According to RPBE, a (101)-oriented surface of In2Sr4N (space group No. 141) (remark: on (101), next to In, N and Sr) has a RPBE dissociative adsorption energy of N2 (adjacent fragments) of 0.26 eV. At the RPBE level, the (11-20) surface of Mn3Co3Ga2 (space group R3m) (remark: on (11−20), next to Co, Ga and Mn) shows a RPBE dissociative adsorption energy of N2 (adjacent fragments) of -0.60 eV. At the RPBE level, the (101) surface of HoRhSb (space group Pnma) (remark: on (101), next to Ho, Rh and Sb) shows a RPBE dissociative adsorption energy of N2 (adjacent fragments) of 1.45 eV. At the RPBE level, a (110)-oriented surface of BeGeAs2 (space group No. 122) (remark: on (110), next to As, Be and Ge) shows a RPBE dissociative adsorption energy of N2 (adjacent fragments) of 0.63 eV.